DFT results

formula & space group & system & functional & result \\
\hline
Hf2Ta3NbC6 & Pm & - & MACE-MPA-0 (machine-learned potential) & lowest Γ-point phonon frequency excluding acoustic modes (imaginary reported as negative) 101.4 cm^-1 \\
L12 HfRh₃ & - & at 10 GPa & PET-OMat-S (machine-learned potential) & lowest Γ-point phonon frequency excluding acoustic modes (imaginary reported as negative) 140.8 cm^-1 \\
Fe₅Pt₃Ni₄ & Pm & - & MACE-MPA-0 (machine-learned potential) & lowest Γ-point phonon frequency excluding acoustic modes (imaginary reported as negative) 74.00 cm^-1 \\
LiAuF₆ & R3̄ & +0.8% biaxial strain in the (0001) plane & LDA & lowest Γ-point phonon frequency excluding acoustic modes (imaginary reported as negative) 171.7 cm^-1 \\
Cd2HgS3 & P3m1 & +2% biaxial strain in the (0001) plane & Stillinger-Weber (force field) & lowest Γ-point phonon frequency excluding acoustic modes (imaginary reported as negative) 60.07 cm^-1 \\
LaH2 & Fm-3m & on the lattice of LuH2 & GGA-PBEsol & lowest Γ-point phonon frequency excluding acoustic modes (imaginary reported as negative) 1238 cm^-1 \\
Mg₃SnO₄ & Cmmm & on the lattice of Mg3ZnO4 & GGA-PBE & lowest Γ-point phonon frequency excluding acoustic modes (imaginary reported as negative) 101.4 cm^-1 \\
Al₄TeSeS₂ & P3m1 & +1.5% biaxial strain in the (0001) plane & LDA & lowest Γ-point phonon frequency excluding acoustic modes (imaginary reported as negative) 25.51 cm^-1 \\
HfCo2 & Fd-3m & at 6 GPa & GGA-PBE & lowest Γ-point phonon frequency excluding acoustic modes (imaginary reported as negative) 105.7 cm^-1 \\
CdZnO₂ & P4̄m2 & +1.2% biaxial strain in the (001) plane & GGA-PBEsol & lowest Γ-point phonon frequency excluding acoustic modes (imaginary reported as negative) 96.89 cm^-1 \\
LiAuPbAl & F4̄3m & - & PET-OMat-S (machine-learned potential) & lowest Γ-point phonon frequency excluding acoustic modes (imaginary reported as negative) 46.60 cm^-1 \\
BiTeI & - & sheet, +1.5% biaxial strain in its plane & PET-OMAD-S (machine-learned potential) & lowest Γ-point phonon frequency excluding acoustic modes (imaginary reported as negative) 61.41 cm^-1 \\
LaAsAl₂O₆ & R32 & - & MACE-MPA-0 (machine-learned potential) & lowest Γ-point phonon frequency excluding acoustic modes (imaginary reported as negative) -231.3 cm^-1 \\
TaTiV₂O₈ & Cm & - & MACE-MPA-0 (machine-learned potential) & lowest Γ-point phonon frequency excluding acoustic modes (imaginary reported as negative) 80.63 cm^-1 \\
Co₂CuAl & P3m1 & - & PET-OMat-S (machine-learned potential) & lowest Γ-point phonon frequency excluding acoustic modes (imaginary reported as negative) 90.26 cm^-1 \\
Li2O & Pn-3m & - & GGA-PBEsol & lowest Γ-point phonon frequency excluding acoustic modes (imaginary reported as negative) -87.07 cm^-1 \\
Heusler TaRu2Al & Fm-3m & - & GGA-PBE & lowest Γ-point phonon frequency excluding acoustic modes (imaginary reported as negative) 168.9 cm^-1 \\
BiInTe3 & - & sheet & GGA-PBEsol & lowest Γ-point phonon frequency excluding acoustic modes (imaginary reported as negative) 20.85 cm^-1 \\
ScInAl₂N₄ & I4̄ & +2.4% uniaxial strain along [001] & GGA-PBEsol & lowest Γ-point phonon frequency excluding acoustic modes (imaginary reported as negative) 180.9 cm^-1; relative permittivity ε_r (electronic contribution, averaged over directions) 6.035; direction-averaged n(0) 2.457; birefringence (n_e − n_o) -0.051 \\
rutile SnO2 & P42/mnm & - & r²SCAN & lowest Γ-point phonon frequency excluding acoustic modes (imaginary reported as negative) 117.7 cm^-1 \\
LiInO₂ & R3̄m & - & MACE-MPA-0 (machine-learned potential) & lowest Γ-point phonon frequency excluding acoustic modes (imaginary reported as negative) -148.9 cm^-1 \\
WMoCo₂ & Cmmm & - & PET-OMat-S (machine-learned potential) & lowest Γ-point phonon frequency excluding acoustic modes (imaginary reported as negative) 70.81 cm^-1 \\
θ-TaN & P-6m2 & +2.4% uniaxial strain along [1-100], other dimensions held & vdW-DF & lowest Γ-point phonon frequency excluding acoustic modes (imaginary reported as negative) 464.6 cm^-1 \\
TaP & I4₁md & -4.5% uniaxial strain along [100], other dimensions held & PET-OMAD-S (machine-learned potential) & lowest Γ-point phonon frequency excluding acoustic modes (imaginary reported as negative) 141.1 cm^-1 \\
Zr2SiGe & Pmmm & - & r²SCAN & lowest Γ-point phonon frequency excluding acoustic modes (imaginary reported as negative) 92.27 cm^-1 \\
In3AlP2Sb2 & R3m & - & GGA-PBEsol & lowest Γ-point phonon frequency excluding acoustic modes (imaginary reported as negative) 27.14 cm^-1 \\
ScAlO₃ & R32 & - & MACE-MPA-0 (machine-learned potential) & lowest Γ-point phonon frequency excluding acoustic modes (imaginary reported as negative) 166.2 cm^-1 \\
Ta₂Mo₃Co₃ & Amm2 & - & PET-OMat-S (machine-learned potential) & lowest Γ-point phonon frequency excluding acoustic modes (imaginary reported as negative) -63.23 cm^-1 \\
cubic Na₃SbSe₄ & - & -1% biaxial strain in the (001) plane & GGA-PBEsol & lowest Γ-point phonon frequency excluding acoustic modes (imaginary reported as negative) 58.84 cm^-1 \\
Sb₂Te₃ & - & nanosheet, +1% biaxial strain in its plane & GGA-PBE & lowest Γ-point phonon frequency excluding acoustic modes (imaginary reported as negative) 44.01 cm^-1 \\
MnTiAsP & P3m1 & - & MACE-MPA-0 (machine-learned potential) & lowest Γ-point phonon frequency excluding acoustic modes (imaginary reported as negative) 177.2 cm^-1 \\
GaAlSb₂ & P4̄m2 & - & LDA & lowest Γ-point phonon frequency excluding acoustic modes (imaginary reported as negative) 57.69 cm^-1 \\